Simulation summary

formula; case; functional; remark; BE(C 1s) relative to E_vac of the surface prior to adsorption (single-line experimental calibration) [eV]
amorphous Al2O3 with 7.2 OH groups/nm²; "C atom (in a molecule with no bond to the surface; bonded to O and Ru; one of 3 alike) of intact adsorbed tricarbonyl(1,3-cyclohexadiene)ruthenium, coverage 0.90 × 10¹⁴ cm⁻²"; HSE06 ΔSCF on r2SCAN+rVV10 geometries; "its lab check passed, but had no case like this; one small patch, and a learned potential made the glass; the surface is metastable, as it has a lower form"; 293.25